Computed values

According to HSE06, Ag3Cr2TiSe6 in C2/m has a theoretical Eg^dir of 1.58 eV. According to r2SCAN, Hf4NbZn5 in P4/mmm, No. 123 has an electronic density of states N(EF) with SO coupling of 0.21 per eV per atom and a cohesive energy per atom with spin-orbit coupling (SOC) of 3.96 eV atom⁻¹.